Computed values

| Crystal | Theory | Remark | Thermodynamic threshold energy at 0 K [eV] |
|---|---|---|---|
| the gas-phase ion-pair formation e⁻ + CHFClI → CHFI⁺ + Cl⁻ + e⁻ | ωB97M-V//ωB97X-D3(BJ) | not checked against measurements | 7.93 |